Calculated properties

ordered Hf0.5Zr0.5O2 (space group #7), Ag(i) migration, an ordered alloy, path: the lowest for long-range travel along one line, charge +1
functional: PBEsol
remark: a rival form or path lies close; not checked against measurements
lowest principal component of the activation elastic dipole tensor, transition state minus the orientation average of the ground state (positive if the crystal expands): -10.1 eV
middle principal value of the elastic dipole difference between the transition state and the orientational average of the ground state, positive for expansion: 3.0 eV
maximum eigenvalue of the elastic dipole difference P_saddle − ⟨Pgs⟩, with ⟨ ⟩ the average over orientations (positive = expansive): 18.2 eV

SiO2 film on a relaxed Si0.5Ge0.5(001) substrate, Si atom (bonded to 4 O at 1.61 to 1.64 Å; 1.4 Å into the amorphous SiO2 from the interface) in a stack
functional: HSE06 ΔSCF
remark: atoms' shifts narrowly missed their lab check; one small model of the interface; the alloy is an ordered stand-in; the frozen core made Si's shifts 12% too large in test molecules; includes this model's interface dipole
Si 2p core-level shift with respect to the mean binding energy in the Si0.5Ge0.5 interior: 3.43 eV

TiAlN2 (space group #141), V_N–H complex
functional: r²SCAN+rVV10 on rescaled r²SCAN geometries
remark: not checked against measurements
base-10 logarithm of the number of vacancies per host atom needed to bind half of the hydrogen atoms at 100 °C: -35.9
base-10 logarithm of the number of vacancies per host atom needed to bind half of the hydrogen atoms at 400 °C: -20.0
base-10 logarithm of the number of vacancies per host atom needed to bind half of the hydrogen atoms at 800 °C: -12.6

bulk anatase (I41/amd) TiO2
functional: r²SCAN+rVV10
remark: not checked against measurements
volume per cation: 33.95 Å³

amorphous 1:1:4 indium-gallium-zinc oxide, Zn atom (bonded to 4 O; 2.61 Å from the defect) at an O vacancy (charge +2; the missing O was bonded to 2 Ga and 1 Zn; nearest metals Zn at 2.6 Å, Ga at 3.0 Å, Zn at 3.1 Å, Ga at 3.1 Å and In at 3.1 Å)
functional: r2SCAN
remark: not checked against measurements; a learned potential made the glass; includes a lasting rearrangement of the glass; without the cell's charged background, about 0.2 eV higher per unit of positive charge; with the core hole its sign may differ
initial-state Zn 1s core-level shift (CLS) from the mean Zn binding energy in the defect-free film: 0.09 eV
initial-state Zn 1s core-level binding energy shift relative to the same atom in the defect-free structure: -0.04 eV

(111)-oriented CoSi2 with a bare surface ending in the atomic planes Si, Co, Si, O atom (bonded to C and Si, and to Si of the surface; one of 3 alike) of intact adsorbed Si(OEt)4, coverage 0.91 per nm²
functional: PBEsol ΔSCF on r²SCAN+rVV10 geometries
remark: not checked against measurements
core-level O 1s binding-energy shift (relative to O bonded to C and Si in gaseous Si(OEt)4, after adding the adsorbate-free surface's work function): 0.29 eV

InGaZnO4 (space group #10), fluorine-hydrogen pair (F(i)–H(i)), Ga and Zn ordered in rows, charge 0, C1 symmetry, local vibrational mode: the highest of 6, mainly a stretch of O-H
functional: PBEsol at r²SCAN's lattice
harmonic vibrational frequency (84-site supercell, single k-point): 3411 cm^-1

beta-Si3N4, carbon-carbon pair (C(N)–C(Si)), charge +1, on the N site with 3 Si at 1.73 Å
functional: r2SCAN
Q_N (Bader, single atom at r = 1.9 Å from the defect centre): -1.85 e
Q_N (Bader, single atom at r = 2.0 Å from the defect centre): -1.85 e
Q_N (Bader, single atom at r = 2.1 Å from the defect centre): -1.80 e
Q_N (Bader, single atom at r = 2.2 Å from the defect centre): -1.90 e
Q_Si (Bader, single atom at r = 2.4 Å from the defect centre): 3.00 e
Q_Si (Bader, single atom at r = 2.5 Å from the defect centre): 3.01 e

hafnon (HfSiO4), fluorine-vacancy pair (F(O)–V(O)), in its lowest form at each charge
functional: HSE06
remark: not checked against measurements
hydrostatic strain-induced shift in formation energy for charge state q = +1 at ΔV/V = -1.5%, with EF at the valence band maximum: -64 meV
hydrostatic strain-induced shift in formation energy for charge state q = +1 at ΔV/V = +1.5%, with EF at the valence band maximum: 52 meV
formation energy at -2% (001) biaxial strain relative to the unstrained crystal, charge state +1, Fermi level at the valence band maximum: -138 meV
formation energy at +2% (001) biaxial strain relative to the unstrained crystal, charge state +1, Fermi level at the valence band maximum: 46 meV
change in defect formation energy at -1% strain under uniaxial stress along [100] for charge state +1, most favorable orientation, Fermi level at the VBM: -62 meV
change in defect formation energy at +1% strain under uniaxial stress along [100] for charge state +1, most favorable orientation, Fermi level at the VBM: -16 meV

hydroxylated α-Al2O3(0001) (15.3 bridging OH per nm²) with adsorbed H2O2, coverage 0.73 per nm², intact
functional: r²SCAN+rVV10
surface deformation energy: 0.07 eV
adsorbate distortion energy: 0.06 eV
adsorbate-surface interaction energy E_int at the adsorbed geometry: -0.94 eV
nonlocal correlation contribution to the adsorption energy (dispersion): -0.13 eV
zero-point vibrational energy difference upon adsorption: 0.05 eV
highest harmonic wavenumber of the adsorbate: 3756 cm^-1

isolated neutral Br–Re diatomic system, lowest electronic state found, relative to the separate atoms
functional: scalar-relativistic Hartree-Fock
remark: not checked against measurements; lacks spin-orbit coupling, which matters here
two-body interaction energy at 1.1 Å separation: 140.6 eV
two-body interaction energy at 1.2 Å separation: 91.65 eV
two-body interaction energy at 1.3 Å separation: 60.27 eV
two-body interaction energy at 1.4 Å separation: 39.62 eV
two-body interaction energy at 1.5 Å separation: 25.55 eV
two-body interaction energy at 1.6 Å separation: 16.19 eV

clean Cu(111) surface, reaction HfCp(NMe2)3 → C11H22HfN3* + H* (by C-H scission; HfCp(NMe2)3 = (cyclopentadienyl)tris(dimethylamido)hafnium) at a full inhibitor layer of hexafluoroacetylacetone (enol) (bound by Hhfac → C5HO2F6* + ½ H2; 2.7 per nm²), 1.48 nm² cell
functional: r²SCAN+rVV10
remark: not checked against measurements; a product has no bond to the surface, and might desorb; the inhibitors move aside, over an unknown barrier
energy change of reaction from isolated reactants to adsorbed products: -0.34 eV